DFT results

When the Cd1 Mg1 Te4 Zn2 (11-20) surface (R3m) (11.0 Å film) is calculated with DFT (PBEsol), the surface formation energy is 0.3 J m-2.
When the point defect V(Sb)⁰ (7-fold site) in Ba7 O1 Sb4 (C2/m) (36-atom cell) is calculated with r2SCAN meta-GGA, the total magnetic moment per cell is 1 μ_B and the largest atomic spin magnetic moment is 0.051 μ_B.
When the point defect Mg(Mn) in Heusler Co₂MnGa (Fm-3m) (1 in 8) is calculated with r2SCAN meta-GGA, the lattice parameter a is 5.698 Å, the average distance from the dopant site to its 8 nearest neighbors is 2.513 Å and the volume change per atom is 1.072 %.
We ran DFT (PBEsol) on the point defect Znᵢ⁰ in Ag6 Ga1 Zn1 (P4/mmm) (32-atom cell, from the pure elements) and found that its defect formation enthalpy ΔHf is 1.8 eV.
We ran BLYP on the point defect V(Si)⁰ (site 1 of 8) in C1 Si8 Sn1 (Cm) (30-atom cell, from the pure elements) (remark: doubtful: it includes the strain energy of another functional's geometry) and found that its defect formation enthalpy ΔHf is 0.8 eV.
We ran mBEEF on the Cu1 Sc2 Y1 (110) surface (Cmcm) (8.5 Å film) and found that its mean density of states in a window of roughly ±0.2 eV centred on EF is 1.322 states/eV per atom.
We ran SevenNet-l3i5 (machine-learned potential) on the point defect V(Cr)⁰ in Cr1 P1 Pt5 (P4/mmm) (28-atom cell, from the pure elements) and found that its defect formation enthalpy ΔHf is 1.6 eV.
When the Co2 Ir3 Ru2 (100) surface (C2/m) (13.0 Å film) is calculated with DFT (PBEsol), the net magnetization is 0.4 μ_B/atom.
When the point defect Nᵢ⁰ in NbSi₂ (niobium disilicide) (P3₁12) (27-atom cell) is calculated with DFT (PBEsol), the mean density of states in a window of roughly ±0.4 eV centred on EF is 0.302 states/eV per atom.
When the Ni2 Pt2 W1 (100) surface (C2/m) (9.0 Å film) is calculated with HSEsol, the work function φ is 5.0 eV.
When Ta1 Te8 V2 W1 (Imm2) is calculated with r²SCAN+rVV10, the formation energy per atom is -0.3 eV atom⁻¹.
When the point defect Ru(Al) in NiAs-type aluminium phosphide (1 in 18) is calculated with r2SCAN meta-GGA, the mean density of states in a window of roughly ±0.4 eV centred on EF is 0.194 states/eV per atom.